Computed values

| compound | system | functional | remark | result |
|---|---|---|---|---|
| low-density a-InGaZnO4 model with ρ = 5.24 g·cm⁻³ | O atom (bonded to 2 In, 1 Ga and 1 Zn; 3.90 Å from the defect) at an O vacancy holding one H (charge -1; as H on metal; the missing O was bonded to 1 In, 1 Ga and 1 Zn; nearest metals Zn at 1.5 Å, Ga at 1.9 Å, In at 2.2 Å, Zn at 2.7 Å and In at 3.1 Å) | DFT (r2SCAN) | such values missed their lab check; a learned potential made the glass; metals trap two of the electrons, and in HSE06 such forms are almost never as stable as charge +1 | nuclear quadrupole coupling constant C_Q of ¹⁷O 1.80 MHz; electric-field-gradient (EFG) asymmetry η 0.86 |
| amorphous phase of In-Ga-Zn-O with 3:1:2 cation stoichiometry | O atom (bonded to 3 In and 1 Zn; 3.01 Å from the defect) at an O vacancy holding two H (charge +2; as one H on metal and a hydroxyl; the missing O was bonded to 2 In and 1 Ga; nearest metals In at 2.1 Å, In at 2.4 Å, Ga at 2.4 Å, Ga at 3.2 Å and Zn at 3.5 Å) | DFT (r2SCAN) | such values missed their lab check; a learned potential made the glass | nuclear quadrupole coupling constant C_Q of ¹⁷O -2.59 MHz; electric-field-gradient (EFG) asymmetry η 0.27 |
| amorphous In-Ga-Zn oxide (In:Ga:Zn = 3:1:1) | O atom (bonded to 1 In, 1 Ga and 2 Zn at 1.87 to 2.31 Å), defect-free, quenched sample 3 | r2SCAN with semicore states | such values missed their lab check; a learned potential made the glass | nuclear quadrupole coupling constant C_Q of ¹⁷O 3.55 MHz |
| amorphous In-Ga-Zn oxide (In:Ga:Zn = 4:2:3) | O atom (bonded to 1 In and 3 Zn; 2.95 Å from the defect) at interstitial H (charge +1; as a hydroxyl; nearest metals Zn at 2.3 Å, Zn at 2.6 Å, Zn at 2.7 Å, In at 2.8 Å and In at 2.8 Å) | DFT (r2SCAN) | such values missed their lab check; a learned potential made the glass | nuclear quadrupole coupling constant C_Q of ¹⁷O -3.14 MHz; electric-field-gradient (EFG) asymmetry η 0.22 |